First-principles data

harmonic transition-state theory on RPBE//rev-vdW-DF2 predicts that H2O2(a) → OOH(a) + H(a) on the Mo(110) surface with a preadsorbed oxygen density of 10.7 atoms/nm² (slab cell with a surface area of 1.12 nm²) (remark: the layer has a lower arrangement that the search missed; any barrier to entering the layer is left out; only an estimate, as no saddle converged) has a log10 of the reaction probability per collision from the gas (300 °C, if the layer doesn't block it) of -10.9.